Calculated properties

Formula	Symmetry	Case	Theory	Remark	Result
cubic TaCo2	Fd-3m, cubic	ε_biax = -0.5% in the (111) plane	PET-OMat-S (machine-learned potential)	-	elastic strain energy 0.834 meV/atom; half-trace of the in-plane stress tensor (compression negative) -2.177 GPa
rhombohedral Ba2LaTaO6	R-3, rhombohedral	ε_biax = +1.5% in the (0001) plane	PBE	-	elastic strain energy 4.761 meV/atom; half-trace of the in-plane stress tensor (compression negative) 3.089 GPa
tetragonal Ga3SbS4	I4/mmm, tetragonal	ε_biax = -3% in the (001) plane	PBE	-	elastic strain energy 16.63 meV/atom; half-trace of the in-plane stress tensor (compression negative) -4.623 GPa
trigonal Ni2Al	P-3m1, trigonal	ε_biax = +2% in the (11-20) plane	PET-OMAD-S (machine-learned potential)	-	elastic strain energy 8.364 meV/atom; half-trace of the in-plane stress tensor (compression negative) 5.752 GPa
wurtzite MgTe	-	ε_biax = +1% in the (0001) plane	PBE	-	elastic strain energy 1.230 meV/atom; half-trace of the in-plane stress tensor (compression negative) 0.583 GPa
NbP	I41md	-0.8% uniaxial strain along [110]	PBEsol	-	elastic strain energy 1.300 meV/atom; uniaxial normal stress (compression negative) -3.038 GPa
trigonal Se	P3121, trigonal	+2% strain along the [11-20] axis, no transverse cell relaxation	PET-OMAD-S+D3(BJ) (machine-learned potential)	-	elastic strain energy 1.939 meV/atom; uniaxial normal stress (compression negative) 1.371 GPa
monoclinic Ti2Ni2GeSi	P21/m, monoclinic	ε_biax = +1% in the (010) plane	PBEsol	-	elastic strain energy 2.207 meV/atom; half-trace of the in-plane stress tensor (compression negative) 2.693 GPa
MgZn3S4	P3m1	+3% biaxial strain in the (0001) plane, other dimensions held	PBEsol	-	elastic strain energy 16.98 meV/atom; half-trace of the in-plane stress tensor (compression negative) 4.433 GPa
2H-SnS2	P-3m1, trigonal	under +3.6% shear between [1-100] and [0001]	LDA	-	elastic strain energy 0.944 meV/atom; shear stress component 0.362 GPa
trigonal MnZn4S5	P3m1, trigonal	ε_biax = -1.6% in the (11-20) plane	MACE-MPA-0+D3(BJ) (machine-learned potential)	-	elastic strain energy 3.489 meV/atom; half-trace of the in-plane stress tensor (compression negative) -1.738 GPa
orthorhombic CaSrTi2O6	Pmm2, orthorhombic	+2.25% strain along the [100] axis, no transverse cell relaxation	rigid-ion Morse (force field)	doubtful	elastic strain energy 4.635 meV/atom; uniaxial normal stress (compression negative) 5.401 GPa
Ge3Si	Cm	+3% biaxial strain in the (001) plane	LDA	-	elastic strain energy 18.94 meV/atom; half-trace of the in-plane stress tensor (compression negative) 4.536 GPa
orthorhombic Sn2SSe	Pmm2, orthorhombic	uniaxial strain ∥ [001]: -0.75%	SevenNet-0 (machine-learned potential)	-	elastic strain energy 0.079 meV/atom; uniaxial normal stress (compression negative) -0.130 GPa
InAlO3	Cm	-2.25% uniaxial strain along [001]	PBE	-	elastic strain energy 2.876 meV/atom; uniaxial normal stress (compression negative) -3.482 GPa
rhombohedral BiInGa2O6	R3, rhombohedral	under +2.4% shear between [1-100] and [0001]	PBEsol	-	elastic strain energy 1.174 meV/atom; shear stress component 1.283 GPa
rhombohedral Bi2SSeTe	R3m, rhombohedral	(0001)-plane biaxial strain: +1%, cell clamped out of plane	PBE+D3(BJ)	-	elastic strain energy 1.882 meV/atom; half-trace of the in-plane stress tensor (compression negative) 1.056 GPa
trigonal Ga5AlN4P2	P3m1, trigonal	(0001)-plane biaxial strain: -4.5%, cell clamped out of plane	PET-MAD-S 1.6 (machine-learned potential)	-	elastic strain energy 58.76 meV/atom; half-trace of the in-plane stress tensor (compression negative) -16.65 GPa
monoclinic Hf2ZrTiN4	Cm, monoclinic	ε_biax = +1.6% in the (001) plane	PET-OMat-S (machine-learned potential)	-	elastic strain energy 8.182 meV/atom; half-trace of the in-plane stress tensor (compression negative) 7.090 GPa
WSiC2	P3m1	-3.6% biaxial strain in the (0001) plane, other dimensions held	SevenNet-l3i5 (machine-learned potential)	-	elastic strain energy 68.36 meV/atom; half-trace of the in-plane stress tensor (compression negative) -28.22 GPa
trigonal Hf3S4Se2	P-3m1, trigonal	ε_biax = +0.5% in the (0001) plane	SevenNet-0+D3(BJ) (machine-learned potential)	-	elastic strain energy 0.511 meV/atom; half-trace of the in-plane stress tensor (compression negative) 0.729 GPa
Mo3S5Te	-	sheet, +0.5% biaxial strain in its plane	Stillinger-Weber (force field)	-	elastic strain energy 0.575 meV/atom; mean in-plane 2D stress (positive = tensile) 0.605 N/m
tetragonal GeSi3	P-4m2, tetragonal	(100)-plane biaxial strain: +3.6%, cell clamped out of plane	PET-OMAD-S (machine-learned potential)	-	elastic strain energy 31.04 meV/atom; half-trace of the in-plane stress tensor (compression negative) 6.239 GPa
hexagonal CdTe	-	ε_biax = +0.5% in the (0001) plane	SevenNet-0 (machine-learned potential)	-	elastic strain energy 0.318 meV/atom; half-trace of the in-plane stress tensor (compression negative) 0.279 GPa